{"formula": "BiTl5F8", "sg": "R-3m", "xc": "r2SCAN", "energy above hull [meV/atom]": 85, "cohesive energy [eV/atom]": 3.43, "density [g/cm³]": 6.73, "formation energy with spin-orbit coupling [eV/atom]": -1.908}
{"formula": "Cs3NpO2Cl4", "sg": "C2/c", "xc": "r2SCAN+rVV10", "magnetic moment [μB per atom]": 0.20}